{"formula": "Ta3WCo2", "sg": "Fmm2, no. 42", "xc": "OFR2", "volume [Å³/atom]": 14.8}
{"formula": "Al2GeS", "sg": "I-42d", "case": "-0.5% biaxial strain in the (110) plane", "xc": "PBE0+SOC", "remark": "without LO-TO splitting", "maximum zone-center phonon frequency (no LO-TO splitting) [1/cm]": 406}